compound & case & method & separation of the outermost nuclei along the surface normal [Å] & distance from hydrogen to the closest atom in its first coordination shell [Å] & longest H bond length in the first coordination shell [Å] \\
\hline
Si3H & 2D sheet, biaxial in-plane strain ε = +1% & DFT (LDA) & 9.994 & 1.507 & 1.507 \\